{"compound": "PtRu9", "space_group": "P-6m2", "method": "DFT (PBE)", "DOS near E_F (about ±0.2 eV) [states/eV per atom]": 0.862}
{"compound": "EuAl2Si2", "space_group": "P-3m1", "method": "WC", "remark": "doubtful", "DOS near E_F (about ±0.2 eV) [states/eV per atom]": 0.565, "spin polarization around the Fermi energy [%]": 72.83}